Simulation summary

Within DFT-r2SCAN, a (100)-oriented NaSrCaSi₄O₁₀F surface in P1̄, #2 (remark: may be polar) is found to have a surface formation energy of 1.2 J m-2. Within DFT-r2SCAN, a (011)-oriented Ba₈Cu₈O₁₉ surface in P1, #1 is found to have a surface formation energy of 0.8 J m-2. a (201)-oriented WSi surface in P2₁3, #198 was studied in DFT-r2SCAN, where its surface formation energy equals 2.6 J m-2. The (101) surface of ScZr2Si2 in P4/mbm was studied in DFT-r2SCAN, where its surface formation energy equals 2.1 J m-2. Within r2SCAN+rVV10, a (110)-oriented Cs₃GeTe₃ surface in C2/c, #15 is found to have a surface formation energy of 0.3 J m-2. The (100) surface of Cs2GeTe4 in Pnma was studied in r2SCAN+rVV10, where its surface formation energy equals 0.3 J m-2. Within DFT-r2SCAN, a (210)-oriented Nb₃Al₂N surface in P4₁32, #213 is found to have a surface formation energy of 2.4 J m-2. a (110)-oriented Hf₆Os₇Al₁₆ surface in Fm3̄m, #225 was studied in DFT-r2SCAN, where its surface formation energy equals 2.0 J m-2. a (011̄1)-oriented BaSr₂MgSi₂O₈ surface in P3̄m1, #164 was studied in DFT-r2SCAN, where its surface formation energy equals 1.1 J m-2. a (100)-oriented PtICl surface in P1̄, #2 was studied in DFT-r2SCAN, where its surface formation energy equals 0.0 J m-2. Within r2SCAN+rVV10, a (102̄)-oriented RbCuTe₂ surface in P2₁/c, #14 is found to have a surface formation energy of 0.3 J m-2. a (111)-oriented CoNi₃Ge₄ surface in Pm, #6 was studied in DFT-r2SCAN, where its surface formation energy equals 1.6 J m-2. a (121)-oriented HfAu₂ surface in Immm, #71 was studied in DFT-r2SCAN, where its surface formation energy equals 1.6 J m-2. Within DFT-r2SCAN, a (012)-oriented Ba₂PdGe₃ surface in Fmmm, #69 is found to have a surface formation energy of 0.7 J m-2. Within DFT-r2SCAN, a (310)-oriented Ta₃Nb₂Ru surface in C2/m, #12 is found to have a surface formation energy of 2.6 J m-2. a (021)-oriented BiScO₄ surface in C2/c, #15 was studied in DFT-r2SCAN, where its surface formation energy equals 0.9 J m-2.